formula  symmetry  system  theory  formation energy [eV]
Cd7S3SeTe3  R3m, No. 160  neutral vacancy on the Te sublattice (site 3 of 3), 42-atom host supercell, chemical potentials taken from the elemental phases  r²SCAN  2.4